Relaxed structures from a DFT study of these cases:
- an O vacancy with added H near the interface of monoclinic HfO2(001) on amorphous SiO2
- an O vacancy near the interface of monoclinic HfO2(001) on amorphous SiO2

They can include metastable forms and reference structures, such as a clean host or a free molecule. Learned potentials proposed many of the starting structures, and made any amorphous part.

A periodic cell (HHf50O177Si39, charge -1), relaxed in r2SCAN:
267
Lattice="11.4649 0 0 0.1224 11.5557 0 0 0 26.6217" pbc="T T T"
O 10.492 1.848 0.111
O 0.528 4.096 0.059
O 2.867 8.659 0.09
O 7.926 8.835 0.105
O 3.446 11.336 0.083
O 1.161 6.743 0.2
O 6.161 4.181 0.306
O 2.772 2.313 0.508
O 9.633 5.315 0.518
O 0.575 9.325 0.521
O 7.446 0.259 0.629
Hf 5.67 11.416 0.703
O 5.438 7.025 0.766
Hf 3.526 6.795 0.966
Hf 9.981 9.032 0.987
Hf 0.775 2.249 1.237
Hf 7.761 4.504 1.259
Hf 9.116 0.802 1.418
Hf 4.732 3.21 1.398
Hf 0.124 5.598 1.594
Hf 2.403 10.117 1.557
O 3.606 4.908 1.741
Hf 6.811 7.995 1.688
O 1.186 0.331 1.77
O 8.31 2.7 1.811
O 5.85 9.738 1.885
O 10.616 7.366 1.994
O 5.471 1.458 2.363
O 10.125 10.703 2.4
O 7.744 6.179 2.471
O 0.907 3.79 2.551
O 3.288 8.372 2.56
O 10.809 1.763 2.746
O 8.605 8.688 2.719
O 6.292 4.033 2.829
O 1.684 6.294 2.8
O 3.86 10.989 2.768
O 3.549 2.877 3.236
O 10.322 5.134 3.236
O 8.142 0.58 3.293
O 1.252 9.761 3.276
O 5.891 7.601 3.507
Hf 0.211 0.025 3.668
Hf 7.139 2.313 3.71
Hf 2.612 4.638 3.706
Hf 9.484 6.992 3.723
Hf 4.833 9.371 3.756
Hf 3.969 1.074 4.043
Hf 1.772 7.95 4.136
Hf 8.661 10.318 4.11
Hf 10.851 3.372 4.178
Hf 6.315 5.702 4.196
O 1.933 0.819 4.398
O 6.647 10.065 4.447
O 8.848 3.059 4.512
O 4.317 5.411 4.466
O 11.221 7.588 4.546
O 5.864 1.337 5.041
O 10.546 10.575 5.047
O 1.311 3.658 5.103
O 8.225 5.947 5.129
O 3.643 8.276 5.148
O 11.146 1.491 5.342
O 4.367 10.755 5.341
O 6.598 3.802 5.395
O 2.054 6.097 5.394
O 8.941 8.411 5.363
O 3.592 2.056 5.918
O 1.356 8.983 5.92
O 8.275 11.312 5.936
O 10.494 4.383 5.979
O 5.951 6.595 6.065
Hf 1.585 1.769 6.304
Hf 10.841 8.637 6.344
Hf 6.271 10.985 6.308
Hf 8.471 4.075 6.377
Hf 3.913 6.357 6.39
Hf 9.899 0.438 6.728
Hf 5.306 2.784 6.749
Hf 3.099 9.685 6.742
Hf 0.783 5.079 6.809
Hf 7.689 7.368 6.809
O 2.123 11.476 7.025
O 8.962 2.253 7.138
O 4.355 4.544 7.135
O 6.694 9.139 7.073
O 11.286 6.861 7.202
O 10.876 10.291 7.644
O 6.209 1.061 7.671
O 1.631 3.358 7.721
O 3.998 7.978 7.74
O 8.572 5.663 7.797
O 4.771 10.546 7.929
O 0.083 1.304 7.957
O 7.012 3.641 8.008
O 2.43 5.935 8.004
O 9.341 8.221 8.011
O 8.832 0.106 8.534
O 2.007 9.363 8.493
O 4.296 2.46 8.58
O 11.158 4.74 8.653
O 6.698 7.083 8.7
Hf 7.893 1.892 8.92
Hf 1.079 11.141 8.883
Hf 5.65 8.832 8.951
Hf 3.324 4.226 9.061
Hf 10.214 6.542 9.067
Hf 4.706 0.612 9.31
Hf 0.145 2.91 9.389
Hf 2.505 7.593 9.41
Hf 9.376 9.839 9.358
Hf 7.09 5.236 9.491
O 2.706 0.282 9.657
O 7.383 9.584 9.696
O 5.089 5.01 9.767
O 0.476 7.221 9.845
O 9.627 2.446 9.882
O 11.259 10.128 10.208
O 6.604 0.846 10.269
O 1.995 3.139 10.293
O 4.406 7.836 10.357
O 7.316 3.302 10.548
O 9.009 5.406 10.484
O 5.144 10.277 10.52
O 0.453 0.979 10.559
O 2.66 5.847 10.555
O 9.639 7.951 10.703
O 4.326 1.615 11.114
O 2.091 8.818 11.124
O 8.968 10.935 11.157
O 11.295 3.815 11.328
O 6.719 6.001 11.509
Hf 2.313 1.18 11.55
Hf 9.257 3.616 11.607
Hf 4.583 5.731 11.628
Hf 7.045 10.463 11.591
Hf 0.114 8.249 11.677
Hf 6.143 2.2 11.83
Hf 10.758 11.507 11.841
Hf 1.76 4.597 11.886
Hf 3.868 9.399 11.881
Hf 8.347 6.999 12.289
O 7.458 8.712 12.305
O 3.03 11.094 12.333
O 5.079 3.793 12.685
O 1.381 6.888 12.682
O 11.008 9.805 12.729
O 9.659 1.586 12.833
O 7.199 0.644 12.902
O 2.524 2.81 12.894
O 3.974 7.673 13.017
O 7.653 3.041 13.056
O 10.436 7.007 13.077
O 5.468 10.432 13.105
O 0.707 0.626 13.158
O 9.469 4.752 13.228
O 3.172 5.359 13.338
Si 3.979 2.988 13.591
H 0.471 4.859 13.615
Si 2.687 6.887 13.628
O 4.751 1.492 13.668
Si 8.264 1.666 13.657
Si 10.658 5.592 13.89
O 8.075 6.87 14.299
O 1.608 9.798 14.301
Si 5.156 11.508 14.268
Si 0.85 11.267 14.474
O 3.795 3.408 15.106
O 2.31 7.385 15.136
O 3.954 10.898 15.131
O 10.808 11.017 15.082
O 8.195 1.638 15.287
O 6.146 0.168 15.418
O 10.721 5.443 15.511
O 8.954 9.079 15.498
Si 1.594 8.775 15.569
O 1.563 0.407 15.707
Si 8.238 7.615 15.694
O 11.497 8.601 15.932
Si 10.335 9.746 15.979
Si 6.88 1.337 16.236
Si 2.909 11.085 16.327
O 5.976 2.69 16.423
O 6.801 7.813 16.392
Si 4.586 3.542 16.487
O 4.767 5.131 16.726
O 2.378 9.592 16.75
O 9.067 6.812 16.869
Si 10.356 5.866 17.039
O 10.187 10.278 17.487
O 3.449 0.311 17.569
O 3.553 2.979 17.589
O 4.593 7.689 17.618
O 7.204 0.76 17.719
O 0.155 6.659 17.663
Si 6.109 8.286 17.752
Si 4.21 6.128 17.88
O 6.344 9.872 17.862
O 2.629 5.987 18.096
O 10.107 4.665 18.153
Si 3.097 1.668 18.39
O 1.516 1.669 18.69
Si 7.041 11.053 18.722
Si 1.244 6.375 18.811
Si 10.071 10.548 19.058
O 4.982 5.632 19.212
O 6.672 7.659 19.156
O 10.757 0.337 19.437
O 8.478 10.661 19.392
O 3.978 1.694 19.727
Si 10.744 4.365 19.651
O 0.694 5.159 19.727
O 1.425 7.696 19.706
Si 0.394 1.442 19.839
O 10.789 9.343 19.882
O 5.951 11.343 19.883
O 11.027 2.813 19.96
Si 6.142 6.4 20.022
O 7.377 5.415 20.294
Si 0.762 8.914 20.509
O 1.837 10.136 20.469
Si 4.84 0.758 20.709
O 9.798 4.855 20.876
O 1.192 1.006 21.205
O 5.46 6.8 21.447
O 5.871 1.695 21.517
Si 8.338 5.006 21.528
Si 2.209 11.246 21.607
O 3.819 11.536 21.596
O 5.227 4.178 21.975
O 7.764 3.593 22.145
O 0.546 8.498 22.062
Si 6.262 2.993 22.375
Si 5.037 5.687 22.549
O 8.302 6.202 22.649
O 1.711 10.624 23.04
O 3.549 5.827 23.1
Si 0.736 9.349 23.424
O 6.019 5.831 23.826
O 6.068 2.479 23.906
O 10.761 9.831 23.948
Si 7.406 6.617 23.962
O 7.11 8.177 24.237
O 10.112 0.716 24.336
O 11.23 2.997 24.422
O 1.718 4.671 24.366
O 8.265 10.421 24.499
O 3.531 1.453 24.589
Si 3.224 5.188 24.568
O 1.322 8.417 24.601
O 10.726 5.52 24.756
Si 9.791 10.779 24.81
Si 4.815 2.444 24.911
O 4.161 3.91 24.931
Si 0.336 4.368 25.073
Si 11.086 1.621 25.213
O 8.161 6.035 25.272
Si 7.259 9.418 25.297
O 1.123 1.069 25.652
O 3.444 6.245 25.707
O 5.93 10.207 25.719
Si 9.692 6.233 25.771
Si 2.753 1.107 25.977
O 10.137 7.745 25.995
Si 1.365 8.231 26.203
O 5.221 1.846 26.377
O 9.964 10.776 26.423

A periodic cell (HHf50O177Si39, net moment 1 μB), relaxed in r2SCAN:
267
Lattice="11.4649 0 0 0.1224 11.5557 0 0 0 26.6217" pbc="T T T"
O 10.49 1.846 0.107
O 0.532 4.09 0.053
O 2.874 8.653 0.087
O 7.931 8.835 0.106
O 3.445 11.33 0.083
O 1.17 6.739 0.201
O 6.154 4.172 0.302
O 2.776 2.305 0.507
O 9.639 5.308 0.523
O 0.581 9.319 0.514
O 7.448 0.257 0.627
Hf 5.674 11.409 0.685
O 5.451 7.017 0.759
Hf 3.539 6.789 0.947
Hf 9.988 9.026 0.978
Hf 0.777 2.244 1.225
Hf 7.758 4.5 1.246
Hf 9.12 0.796 1.406
Hf 4.725 3.202 1.385
Hf 2.403 10.11 1.548
Hf 0.127 5.593 1.584
O 3.604 4.906 1.742
Hf 6.817 7.995 1.68
O 1.185 0.324 1.771
O 8.306 2.696 1.81
O 5.849 9.735 1.885
O 10.623 7.363 2
O 5.47 1.456 2.362
O 10.127 10.699 2.401
O 0.907 3.785 2.544
O 7.746 6.174 2.469
O 3.287 8.365 2.562
O 10.81 1.759 2.743
O 8.609 8.682 2.722
O 6.292 4.032 2.825
O 1.675 6.287 2.811
O 3.856 10.98 2.771
O 3.543 2.868 3.228
O 10.324 5.129 3.236
O 8.142 0.572 3.291
O 1.248 9.752 3.275
O 5.89 7.594 3.502
Hf 0.209 0.016 3.657
Hf 7.141 2.306 3.692
Hf 2.614 4.632 3.693
Hf 9.487 6.984 3.715
Hf 4.833 9.363 3.747
Hf 3.971 1.067 4.027
Hf 1.768 7.945 4.126
Hf 8.664 10.312 4.101
Hf 10.851 3.365 4.161
Hf 6.317 5.699 4.179
O 1.933 0.808 4.4
O 8.849 3.054 4.511
O 4.317 5.409 4.465
O 6.649 10.052 4.452
O 11.221 7.577 4.558
O 5.865 1.327 5.038
O 10.546 10.563 5.049
O 1.305 3.651 5.099
O 8.222 5.939 5.129
O 3.643 8.263 5.153
O 11.145 1.482 5.341
O 4.367 10.741 5.344
O 6.597 3.795 5.391
O 2.054 6.09 5.402
O 8.94 8.399 5.372
O 3.593 2.058 5.903
O 1.359 8.976 5.926
O 8.278 11.304 5.938
O 10.493 4.384 5.976
O 5.953 6.594 6.06
Hf 1.588 1.758 6.285
Hf 10.843 8.634 6.341
Hf 6.275 10.97 6.3
Hf 8.472 4.069 6.362
Hf 3.918 6.371 6.368
Hf 9.9 0.432 6.717
Hf 5.318 2.758 6.718
Hf 3.101 9.675 6.739
Hf 0.772 5.078 6.789
Hf 7.694 7.354 6.8
O 2.124 11.466 7.029
O 8.959 2.247 7.134
O 4.36 4.541 7.126
O 6.699 9.125 7.087
O 11.296 6.861 7.223
O 10.878 10.289 7.648
O 6.214 1.057 7.665
O 1.648 3.366 7.712
O 8.574 5.657 7.8
O 3.997 7.973 7.753
O 4.775 10.538 7.931
O 0.094 1.314 7.957
O 7.007 3.638 8.008
O 2.443 5.935 8.011
O 9.343 8.21 8.024
O 8.836 0.103 8.537
O 4.274 2.442 8.539
O 2.012 9.344 8.511
O 11.162 4.726 8.654
O 6.665 7.045 8.701
Hf 7.902 1.887 8.912
Hf 5.655 8.82 8.947
Hf 1.084 11.139 8.877
Hf 3.328 4.223 8.96
Hf 10.219 6.53 9.068
Hf 4.703 0.61 9.293
Hf 0.165 2.907 9.388
Hf 2.503 7.581 9.428
Hf 9.381 9.84 9.355
Hf 7.085 5.216 9.477
O 2.703 0.285 9.658
O 7.387 9.567 9.703
O 9.643 2.462 9.871
O 5.075 4.886 9.855
O 0.506 7.153 9.888
O 11.267 10.133 10.21
O 6.593 0.845 10.264
O 2.041 3.202 10.297
O 4.417 7.789 10.379
O 8.977 5.404 10.473
O 5.137 10.258 10.514
O 0.461 1 10.557
O 7.334 3.291 10.55
O 2.757 5.745 10.571
O 9.665 7.942 10.709
O 4.316 1.633 11.087
O 2.1 8.803 11.135
O 8.969 10.942 11.152
O 11.297 3.831 11.339
Hf 2.315 1.196 11.546
O 6.696 6.048 11.519
Hf 9.243 3.604 11.607
Hf 7.049 10.466 11.589
Hf 4.634 5.819 11.664
Hf 0.115 8.252 11.687
Hf 6.131 2.202 11.818
Hf 10.759 11.516 11.84
Hf 1.684 4.631 11.923
Hf 3.871 9.421 11.891
Hf 8.364 7.011 12.304
O 7.476 8.723 12.318
O 3.022 11.106 12.323
O 5.03 3.811 12.621
O 1.403 6.845 12.65
O 11.003 9.812 12.722
O 9.643 1.616 12.811
O 7.194 0.656 12.889
O 2.503 2.852 12.882
O 3.984 7.671 13.013
O 7.628 3.056 13.056
O 10.458 7.03 13.103
O 5.46 10.453 13.096
O 0.703 0.639 13.154
O 9.444 4.796 13.191
O 3.196 5.366 13.345
O 4.737 1.517 13.634
Si 3.963 3.018 13.584
H 0.441 4.857 13.628
Si 2.692 6.886 13.632
Si 8.251 1.681 13.654
Si 10.626 5.603 13.906
O 8.092 6.88 14.304
O 1.601 9.811 14.29
Si 5.149 11.536 14.259
Si 0.844 11.282 14.476
O 3.805 3.42 15.1
O 2.292 7.4 15.118
O 3.939 10.933 15.11
O 10.798 11.03 15.068
O 8.198 1.647 15.279
O 6.138 0.202 15.402
O 10.683 5.418 15.514
O 8.952 9.094 15.493
Si 1.588 8.795 15.567
O 1.553 0.419 15.708
Si 8.244 7.629 15.704
O 11.494 8.622 15.934
Si 10.328 9.765 15.982
Si 6.882 1.356 16.237
Si 2.908 11.105 16.325
O 5.987 2.713 16.413
O 6.802 7.811 16.39
Si 4.593 3.559 16.488
O 4.768 5.15 16.713
O 2.389 9.605 16.736
O 9.082 6.833 16.875
Si 10.354 5.865 17.051
O 10.18 10.299 17.484
O 3.454 0.329 17.561
O 3.562 2.991 17.584
O 0.179 6.643 17.632
O 4.6 7.701 17.621
O 7.201 0.77 17.711
Si 6.118 8.293 17.756
O 6.365 9.877 17.848
Si 4.223 6.138 17.883
O 2.644 5.993 18.103
O 10.099 4.677 18.169
Si 3.104 1.683 18.394
O 1.524 1.685 18.692
Si 7.045 11.062 18.719
Si 1.252 6.378 18.805
Si 10.073 10.565 19.06
O 5.009 5.631 19.201
O 6.684 7.667 19.157
O 10.767 0.349 19.428
O 8.481 10.682 19.393
O 3.988 1.705 19.727
Si 10.75 4.373 19.663
O 0.699 5.166 19.722
O 1.416 7.707 19.687
Si 0.402 1.452 19.842
O 10.788 9.355 19.877
O 5.944 11.342 19.87
O 11.033 2.821 19.966
Si 6.16 6.404 20.022
O 7.397 5.424 20.3
Si 0.76 8.921 20.502
O 1.839 10.14 20.465
Si 4.844 0.76 20.707
O 9.813 4.862 20.893
O 1.198 1.01 21.206
O 5.467 6.796 21.444
O 5.884 1.687 21.513
Si 8.349 5.005 21.537
Si 2.212 11.248 21.605
O 3.822 11.54 21.592
O 5.236 4.171 21.966
O 7.772 3.59 22.146
O 0.546 8.499 22.054
Si 6.271 2.988 22.369
Si 5.043 5.68 22.541
O 8.311 6.193 22.667
O 1.715 10.622 23.038
O 3.553 5.814 23.09
Si 0.742 9.345 23.418
O 6.017 5.821 23.825
O 6.07 2.474 23.901
Si 7.404 6.604 23.97
O 10.77 9.822 23.957
O 7.112 8.165 24.243
O 10.114 0.71 24.333
O 11.231 2.992 24.415
O 1.717 4.672 24.36
O 8.271 10.413 24.499
O 3.532 1.442 24.584
Si 3.226 5.179 24.555
O 1.33 8.408 24.594
O 10.722 5.513 24.755
Si 9.796 10.773 24.807
Si 4.815 2.435 24.901
O 4.155 3.899 24.935
Si 0.337 4.364 25.064
Si 11.085 1.618 25.206
O 8.152 6.024 25.29
Si 7.265 9.409 25.292
O 1.122 1.071 25.659
O 3.451 6.237 25.697
O 5.934 10.197 25.717
Si 9.689 6.222 25.772
Si 2.755 1.101 25.971
O 10.138 7.734 26
Si 1.373 8.224 26.194
O 5.22 1.835 26.371
O 9.965 10.774 26.424

A periodic cell (HHf50O177Si39, charge -1), relaxed in r2SCAN:
267
Lattice="11.4649 0 0 0.1224 11.5557 0 0 0 26.6217" pbc="T T T"
O 10.504 1.816 0.109
O 0.535 4.07 0.059
O 2.876 8.638 0.09
O 7.934 8.814 0.107
O 3.458 11.315 0.088
O 1.167 6.726 0.203
O 6.163 4.162 0.307
O 2.783 2.29 0.508
O 9.642 5.293 0.52
O 0.584 9.303 0.516
O 7.457 0.233 0.625
Hf 5.681 11.393 0.695
O 5.442 7.009 0.763
Hf 3.532 6.773 0.971
Hf 9.99 9.008 0.984
Hf 0.785 2.224 1.235
Hf 7.766 4.481 1.255
Hf 9.123 0.779 1.415
Hf 4.734 3.187 1.395
Hf 0.13 5.576 1.593
Hf 2.405 10.09 1.558
Hf 6.814 7.978 1.686
O 1.193 0.306 1.777
O 8.313 2.675 1.808
O 3.61 4.887 1.75
O 5.85 9.721 1.89
O 10.627 7.346 2.003
O 5.471 1.433 2.36
O 10.13 10.68 2.399
O 0.909 3.766 2.547
O 7.743 6.159 2.463
O 3.286 8.346 2.569
O 10.815 1.738 2.747
O 8.609 8.663 2.723
O 6.294 4.007 2.827
O 1.68 6.265 2.82
O 3.854 10.958 2.782
O 3.545 2.846 3.233
O 10.322 5.108 3.23
O 8.143 0.553 3.291
O 1.246 9.729 3.277
O 5.886 7.575 3.503
Hf 7.139 2.286 3.705
Hf 2.614 4.608 3.713
Hf 9.487 6.966 3.721
Hf 0.334 11.552 3.67
Hf 4.831 9.345 3.763
Hf 3.967 1.046 4.043
Hf 1.769 7.925 4.146
Hf 8.663 10.294 4.112
Hf 10.854 3.347 4.171
Hf 6.31 5.678 4.187
O 1.931 0.781 4.411
O 8.849 3.036 4.507
O 4.314 5.384 4.476
O 6.649 10.031 4.455
O 11.222 7.544 4.57
O 5.861 1.309 5.035
O 1.305 3.63 5.098
O 8.217 5.925 5.115
O 10.547 10.546 5.052
O 3.641 8.244 5.163
O 11.146 1.465 5.347
O 6.594 3.777 5.391
O 2.058 6.071 5.425
O 8.943 8.383 5.368
O 4.367 10.719 5.354
O 3.588 2.032 5.911
O 1.354 8.961 5.929
O 8.277 11.285 5.937
O 10.491 4.377 5.971
O 5.948 6.574 6.058
Hf 1.583 1.73 6.31
Hf 6.271 10.954 6.312
Hf 8.468 4.05 6.366
Hf 3.918 6.34 6.403
Hf 10.84 8.612 6.358
Hf 9.9 0.412 6.735
Hf 5.304 2.75 6.74
Hf 0.767 5.057 6.81
Hf 7.691 7.341 6.799
Hf 3.097 9.638 6.768
O 2.129 11.432 7.046
O 8.959 2.229 7.128
O 4.344 4.522 7.146
O 6.696 9.112 7.092
O 11.317 6.858 7.254
O 6.202 1.036 7.659
O 1.639 3.351 7.695
O 10.877 10.264 7.655
O 8.567 5.648 7.767
O 3.999 7.939 7.77
O 4.77 10.509 7.936
O 0.1 1.283 7.966
O 7.007 3.618 8
O 9.337 8.191 8.018
O 2.428 5.907 8.063
O 8.827 0.081 8.531
O 4.275 2.426 8.549
O 2.002 9.281 8.53
O 11.163 4.709 8.658
O 6.657 7.032 8.681
Hf 7.906 1.871 8.92
Hf 1.087 11.102 8.901
Hf 3.286 4.196 9.031
Hf 5.649 8.802 8.956
Hf 10.219 6.514 9.088
Hf 4.69 0.593 9.298
Hf 0.17 2.891 9.416
Hf 9.373 9.814 9.374
Hf 7.079 5.207 9.461
Hf 2.473 7.517 9.5
O 2.703 0.232 9.677
O 7.376 9.55 9.71
O 9.627 2.439 9.865
O 5.068 4.868 9.862
O 0.506 7.076 9.981
O 2.047 3.086 10.244
O 11.256 10.113 10.224
O 6.586 0.842 10.257
O 8.97 5.371 10.384
O 4.411 7.742 10.397
O 7.324 3.29 10.544
O 5.127 10.238 10.515
O 0.448 0.969 10.554
O 2.796 5.621 10.696
O 9.662 7.952 10.687
O 4.313 1.602 11.083
O 8.961 10.95 11.148
O 2.084 8.8 11.151
O 11.266 3.735 11.368
Hf 2.288 1.272 11.536
O 6.693 6.106 11.465
Hf 9.212 3.612 11.611
Hf 4.664 5.922 11.627
Hf 7.043 10.462 11.605
Hf 11.55 8.272 11.739
Hf 6.115 2.2 11.803
Hf 10.742 11.548 11.846
Hf 3.82 9.515 11.904
O 7.485 8.757 12.35
Hf 1.392 4.738 12.352
Hf 8.38 7.011 12.363
O 2.982 11.178 12.362
O 4.99 3.848 12.479
O 11.011 9.864 12.744
O 9.622 1.652 12.815
O 1.451 6.917 12.783
O 7.197 0.665 12.895
O 2.517 2.892 12.87
O 9.287 4.997 13.034
O 7.595 3.073 13.067
O 10.398 7.162 13.123
O 4.018 7.836 13.055
O 5.44 10.534 13.088
O 0.656 0.686 13.183
O 3.432 5.501 13.328
Si 3.972 3.113 13.541
O 4.777 1.613 13.618
Si 8.232 1.704 13.659
Si 10.728 5.562 13.684
Si 2.801 6.954 13.696
Si 5.024 0.07 14.245
H 1.365 4.64 14.169
O 7.941 6.904 14.309
O 1.606 9.858 14.318
Si 0.82 11.317 14.496
O 3.886 3.52 15.062
O 10.79 11.028 15.117
O 3.918 11.059 15.092
O 2.416 7.477 15.188
O 8.201 1.683 15.285
O 10.583 5.319 15.338
O 6.122 0.27 15.41
O 8.998 9.037 15.461
Si 1.645 8.845 15.598
O 1.518 0.472 15.731
Si 8.238 7.603 15.704
O 0.096 8.649 15.997
Si 10.342 9.732 15.995
Si 6.882 1.416 16.239
Si 2.905 11.192 16.323
O 6.011 2.784 16.434
Si 4.622 3.639 16.473
O 6.841 7.838 16.466
O 4.8 5.223 16.729
O 9.093 6.763 16.82
O 2.436 9.686 16.755
Si 10.348 5.749 16.878
O 0.2 6.5 17.452
O 10.1 10.219 17.506
O 3.46 0.415 17.557
O 3.569 3.068 17.554
O 4.602 7.767 17.642
O 7.199 0.83 17.715
Si 6.122 8.348 17.791
Si 4.22 6.203 17.886
O 6.366 9.934 17.851
O 10.086 4.599 18.061
O 2.647 6.04 18.1
Si 3.106 1.772 18.376
O 1.524 1.77 18.674
Si 1.196 6.357 18.7
Si 7.03 11.126 18.718
Si 10.035 10.586 19.058
O 4.976 5.702 19.225
O 6.654 7.746 19.219
O 10.781 0.362 19.318
O 8.456 10.765 19.421
Si 10.709 4.356 19.57
O 0.656 5.154 19.64
O 1.248 7.711 19.569
O 3.971 1.789 19.725
Si 0.386 1.469 19.789
O 5.909 11.401 19.848
O 10.99 2.816 19.947
Si 6.129 6.461 20.047
O 10.714 9.414 19.956
O 7.353 5.457 20.293
O 1.814 10.099 20.432
Si 0.701 8.906 20.478
Si 4.803 0.804 20.688
O 9.771 4.869 20.799
O 1.156 0.982 21.154
O 5.838 1.697 21.536
Si 8.332 5.012 21.495
O 5.452 6.827 21.484
O 3.778 11.55 21.538
Si 2.175 11.226 21.556
O 5.223 4.186 21.973
O 0.557 8.453 22.035
O 7.759 3.593 22.107
Si 6.259 3.001 22.368
Si 5.037 5.69 22.561
O 8.316 6.182 22.647
O 1.693 10.603 22.997
O 3.551 5.82 23.117
Si 0.738 9.315 23.395
O 6.028 5.811 23.834
O 6.086 2.493 23.908
O 10.761 9.788 23.93
Si 7.419 6.593 23.959
O 7.126 8.154 24.237
O 10.136 0.679 24.329
O 11.233 2.97 24.424
O 1.724 4.64 24.367
O 8.274 10.4 24.499
O 3.552 1.431 24.589
Si 3.226 5.165 24.574
O 1.333 8.404 24.59
O 10.736 5.496 24.756
Si 9.806 10.744 24.799
Si 4.831 2.43 24.909
O 4.163 3.889 24.943
Si 0.342 4.34 25.072
Si 11.099 1.59 25.21
O 8.171 6.01 25.272
Si 7.27 9.394 25.295
O 1.139 1.047 25.652
O 3.442 6.219 25.718
O 5.939 10.181 25.718
Si 9.7 6.208 25.771
Si 2.77 1.086 25.975
O 10.146 7.72 25.997
Si 1.375 8.211 26.194
O 5.236 1.825 26.375
O 9.976 10.744 26.415
